Computed values

the study of doping limits (r2SCAN, against HSE06's band edges) run on InScCu2O4 [P2/m] finished: p-type Fermi-level pinning energy above the valence-band maximum = -0.29 eV
r²SCAN run on V2TiGaN2 [P3m1] finished: compression modulus = 180 GPa
r²SCAN run on Au2Co3Ta4 [I4/mcm] finished: compression modulus = 203 GPa
r²SCAN run on YCu2ScS4 [P21/m] finished: ΔE_f = -1.53 eV per atom
r²SCAN run on OsHoSr2O6(0 0 1) [I4/m] (remark: may be polar) finished: γ_surf = 1.32 J/m²
r2SCAN+rVV10, with faces that a learned potential relaxed and DFT didn't run on W2O11P2 [P42/m] finished: formation energy of a 5 nm nanoparticle from MLIP-relaxed slabs (no DFT relaxation) = -2.225 eV per atom
r2SCAN+rVV10 run on PdSnS [Pca21] finished: compression modulus = 110 GPa
r2SCAN+rVV10 run on AcNbO4 [Pnma] finished: magnetic moment per atom = 0.00 Bohr magnetons per atom